According to r²SCAN+rVV10, cesium manganese trichloride in R-3m has a net spin moment of 0.00 μ_B/atom.
According to r2SCAN, BaMgMnBi2 in P3m1 has a net spin moment of 0.00 μ_B/atom.
According to r²SCAN+D4, trifluorophosphine in P6_3mc has a net spin moment of 0.00 μ_B/atom.
At the r2SCAN level, Cs2CoVO5 in P2_1 shows a net spin moment of 0.00 μ_B/atom.
According to r2SCAN, Rb2BaHfO4 in P2/c has a net spin moment of 0.00 μ_B/atom.
At the r2SCAN level, Pt4AlSi in R-3m shows a net spin moment of 0.00 μ_B/atom.
According to r²SCAN+rVV10, CsCuHg2I6 in P2_1 has a net spin moment of 0.00 μ_B/atom.
At the PBE level, Na2Ca3Ta2O9 in R32 shows a net spin moment of 0.00 μ_B/atom.